First-principles data

With HSE06 hybrid DFT, we obtain for C5H12MnN2O9 in P-1 a calculated smallest direct gap of 3.74 eV.
With HSE06 hybrid DFT, we obtain for Na6Co(SO4)4·4H2O in P-1 a calculated smallest direct gap of 5.11 eV.